With transition-state theory on HSE06-D3(BJ)//r2SCAN+rVV10, we obtain for the reaction F* + HfCl4 → Cl* + HfFCl3 at a full inhibitor layer of aniline (bound by aniline → aniline*; 3.3 per nm²) on amorphous HfO$_2$ surface with 6.7 F atoms per nm² (1.19 nm² cell, gas at 10 Pa) (remark: not checked against measurements; one patch of a glass that a learned potential made; the slab has a lower form; with estimated vibrations) a log10 of the first-order rate constant for desorption of the gaseous product in s⁻¹ at 250 °C of 12.8.
With transition-state theory on ωB97M-V//r2SCAN+rVV10, we obtain for the reaction O-H* + Ru(EtCp)2 → O-Ru(EtCp)* + EtCpH (Ru(EtCp)2 = bis(ethylcyclopentadienyl)ruthenium) at a full inhibitor layer of hexamethyldisilazane (bound by SiMe3(NHSiMe3) + H* → SiC3H9* + SiC3H11N; 2.8 per nm²), less one molecule per cell, on amorphous SiO$_2$ surface with an OH density of 4.1 nm⁻² (1.45 nm² cell, gas at 10 Pa) (remark: not checked against measurements; one patch of a glass that a learned potential made; the slab has a lower form; with estimated vibrations) a log10 of the first-order rate constant for desorption of the gaseous product in s⁻¹ at 250 °C of 10.5.